Formula & Space group & System & Method & Remark & Result \\
\hline
LiGaSnSe$_{4}$ & #40 & - & DFT-HSE06 & - & calculated band gap 1.23 eV \\
Sr$_{2}$HfTiO$_{6}$ & #87 & +1.5% [001]/[110] shear strain & DFT-HSE06 & doubtful & hole mass (harmonic mean over directions) 1.644 m_e \\
Al$_2$LuYO$_6$ & P$\bar{3}$m1, #164 & - & SG4 & - & onset of strong absorption (10 per μm) 5.141 eV; reflectance at 589 nm 11.71 %; refractive index at 589 nm 2.040; extinction coefficient at 589 nm 0.000; refractive index at 193 nm 2.612; extinction coefficient at 193 nm 0.793 \\
Y$_{2}$Zr$_{2}$BiSb & #107 & - & DFT-PBEsol & - & density of states within about 0.4 eV of the Fermi level 0.890 states/eV per atom; energy relative to the Cmcm order -2.628 meV/atom \\
SrMg$_{2}$Li$_{6}$ & #71 & - & DFT-r2SCAN & - & volume 26.0 Å³ per atom \\
Rb$_{2}$InBiBr$_{6}$ & #225 & - & LAK & - & hole mass (harmonic mean over directions) 0.109 m_e; median energy of the optical transitions 3.734 eV \\
CH$_{3}$N$_{3}$O$_{2}$S & #2 & under uniaxial strain of +3% in the [001] direction & r2SCAN+D3(BJ) & - & calculated smallest direct gap 4.611 eV \\
UIrSb & F-43m & - & DFT (LDA) & - & magnetic moment 0.66 μB per atom \\
La$_{6}$CoSn$_{2}$ & #189 & +0.75% biaxial strain parallel to (0001) & DFT-r2SCAN & - & lattice constant a 8.527 Å; lattice constant c 4.443 Å; density 6.705 g/cm³; mean distance to the nearest neighbour 3.171 Å; shortest distance from Co to its first shell of neighbours 2.908 Å; longest distance from Co to its first shell of neighbours 2.908 Å \\
ScCoGeC & Pmc21 & - & r2SCAN+rVV10 & - & volume 14.1 Å³ per atom \\
Rb$_{2}$SiF$_{6}$ & #225 & - & DFT-PBEsol & - & static dielectric constant 5.3 \\
NbVN & #129 & - & DFT-HSE06 & - & calculated band gap 0.00 eV \\
Ga$_{2}$TeSe$_{4}$ & #87 & under uniaxial strain of +2% in the [001] direction & DFT (LDA) & - & hole mass (harmonic mean over directions) 1.108 m_e \\
In$_{2}$HfBr$_{2}$I$_{4}$ & #12 & -1.5% biaxial strain parallel to (100) & HSE12s & - & calculated band gap 2.66 eV \\
BaPb2Te2Se & Immm & on the lattice of SrPb2Te2Se & GLLB-SC & - & electron effective mass 0.22 electron masses \\
LaRu$_{12}$B$_{6}$ & #166 & - & optB88-vdW & - & density of states within about 0.4 eV of the Fermi level 0.743 states/eV per atom \\
ilmenite-type CaSnO$_{3}$ & - & +0.75% [0001]/[1$\bar{1}$00] shear strain & LMBJ & doubtful & hole mass (harmonic mean over directions) 2.628 m_e \\
LiCdCl$_{3}$ & #36 & - & HSE06+D3(BJ) & - & electron effective mass 0.45 electron masses \\
Ba$_{2}$Mg$_{2}$PBiO & #8 & - & DFT-PBEsol & - & formation energy -1.35 eV per atom \\
YI3O9 & P21/c & - & DFT-r2SCAN & - & elastic Debye temperature 289.5 K \\
Ba$_{3}$SrNi$_{2}$P$_{2}$O$_{12}$ & #115 & - & DFT-r2SCAN & - & refractive index at 589 nm 1.928; refractive index at 193 nm 2.059; extinction coefficient at 193 nm 0.190 \\
Hg$_{7}$S$_{5}$SeTe & #160 & - & Stillinger-Weber (force field) & - & lowest optical phonon at the zone centre (negative if imaginary) 20.19 cm⁻¹ \\
FeN$_{3}$O$_{3}$Br & #186 & under 2 GPa & r2SCAN+D3(BJ) & doubtful & electron effective mass 4.96 electron masses \\
Y3Ir & Cmcm & at 4 GPa & PET-MAD-S 1.6 (machine-learned potential) & - & volume 25.4 Å³ per atom \\
YRh2P2 & P4/nmm & +2% uniaxial strain along [001] & EV93 & - & calculated band gap 0.00 eV \\
IrCo$_{4}$Ni$_{2}$ & #160 & -2% biaxial strain parallel to (0001) & DFT-r2SCAN & - & density of states within about 0.2 eV of the Fermi level 0.896 states/eV per atom; spin polarisation near the Fermi level -56.38 %; largest spin moment on one atom 1.923 μB; energy relative to the unstrained cell 16.41 meV/atom; mean in-plane stress, positive in tension -11.60 GPa \\
Mg3Y4Ga & P4/mmm & +4.5% biaxial strain in the (001) plane & DFT-HSE06 & - & density of states within about 0.2 eV of the Fermi level 0.729 states/eV per atom \\
Mo$_{3}$Hf$_{2}$Ta$_{3}$C$_{8}$ & #10 & - & DFT-r2SCAN & - & volume 11.1 Å³ per atom \\
Ni$_{3}$Mn$_{3}$Ga$_{2}$ & #47 & - & DFT-r2SCAN & not the ground state & magnetic moment 1.58 μB per atom \\
Fe2Pd3Ni3 & Pmmm & -3% biaxial strain in the (001) plane, other dimensions held & mBEEF & - & magnetic moment 1.23 μB per atom \\
Ag$_{2}$CuInS$_{4}$ & #5 & - & vdW-DF-cx & - & calculated band gap 0.00 eV \\
CaIrO3-type MgGeO$_{3}$ & - & -0.5% biaxial strain parallel to (001) & PET-OMAD-S (machine-learned potential) & - & energy relative to the unstrained cell 0.598 meV/atom; mean in-plane stress, positive in tension -2.103 GPa \\